Calculated properties

When Ta2O5 (Pmmn) (+2% biaxial strain in the (100) plane) is calculated with PBEsol, the lattice constant a is 3.786 Å, the cell parameter along the b axis is 13.28 Å, the c is 3.944 Å, the density is 7.404 g cm⁻³, the average nearest-neighbour interatomic distance is 1.903 Å and the minimum first-shell coordination distance d_min of Ta is 1.860 Å. In experiments on unstrained Ta2O5 (β (orthorhombic)), the density is 8.18 g/cm³ (296 K).
When ordered Cd0.5Zn0.5S0.5Se0.5 (Pmm2) is calculated with PBEsol, the lattice constant a is 4.003 Å, the cell parameter along the b axis is 4.054 Å, the c is 5.787 Å, the density is 5.107 g cm⁻³, the average nearest-neighbour interatomic distance is 2.420 Å and the minimum first-shell coordination distance d_min of Cd is 2.524 Å.